First-principles data

[r²SCAN+rVV10] Si(100)-(2×1), with one OH and one H on each dimer, and every OH on the same side of the row, surface Si atom (bonded to H and 2 Si, and to C of the adsorbate; 1.4 Å below the adsorbate-free surface's top heavy atom) beside reacted CF3COOH (inserted into a surface Si-Si bond), coverage 0.85 per nm² (remark: other products may be lower): Si-H bond distance = 1.49 angstrom, Si-Si bond length (min) = 2.34 angstrom, largest bond length d(Si–Si) = 2.36 angstrom, substrate–adsorbate bond distance d(Si–C) = 1.97 angstrom